Computed values

Task: estimate the rev-vdW-DF2 result for bismuth substituting for tellurium (Bi(Te)) in marcasite iron ditelluride (substitution level 1/16).
Answer: DOS within ~0.4 eV of E_F 0.447 states/eV per atom